Calculated properties

Li2S8TiZn5 in P-4, copper in an interstitial position (Cu(i))
functional: DFT-r2SCAN
difference in total cell magnetic moment (with minus without one interstitial Cu atom): 1 Bohr magnetons